Compound; Symmetry; Theory; Result
Cs3Au3Tl; C2/m; r²SCAN; "number of electrons in occupied 6p states per Tl atom 1.8; centroid of the occupied Tl 6p PDOS (E_F = 0) -2.57 eV"
scandium cobalt boride Sc₂Co₅B₄; Fmmm; r²SCAN; "number of electrons in occupied 3d states per Sc atom 1.8; centroid of the occupied Sc 3d PDOS (E_F = 0) -2.70 eV; number of electrons in occupied 3d states per Co atom 7.9; centroid of the occupied Co 3d PDOS (E_F = 0) -2.55 eV; number of electrons in occupied 2p states per B atom 2.7; centroid of the occupied B 2p PDOS (E_F = 0) -4.23 eV"
intermetallic Gd₂Co₂Hg; Cmmm; r²SCAN; "number of electrons in occupied 5d states per Hg atom 9.9; centroid of the occupied Hg 5d PDOS (E_F = 0) -7.57 eV"
La3Cu2AmO8; P4mm; r2SCAN+U; "number of electrons in occupied 6d states per Am atom 1.2; centroid of the occupied Am 6d PDOS (E_F = 0) -3.86 eV; number of electrons in occupied 5f states per Am atom 6.1; centroid of the occupied Am 5f PDOS (E_F = 0) -0.92 eV; number of electrons in occupied 2p states per O atom 4.8; centroid of the occupied O 2p PDOS (E_F = 0) -3.10 eV"